First-principles data

Calculations on the (11-20) surface of ordered Mg₀.₂₅Zn₀.₇₅Te in P3m1 (4.3 Å film) with DFT-PBEsol yield an E_vac − E_CBM of 2.95 eV.